{"compound": "Ti3AuO", "space_group": "No. 221", "method": "GGA-PBE", "volumetric mass density [g/cm3]": 8.39, "ΔE vs. competing phases [meV atom⁻¹]": -47, "atomization energy per atom [eV atom⁻¹]": 5.71, "electronic density of states at the Fermi level N(EF) [per eV per atom]": 0.89}
{"compound": "Pd5Sn3", "space_group": "C2/c", "method": "GGA-PBE", "atomic volume [A^3/atom]": 18.2}